r2SCAN predicts that monoclinic TaWRu4Pt2 intermetallic (C2/m, #12) has a mean atomic volume of 14.6 Å3/atom.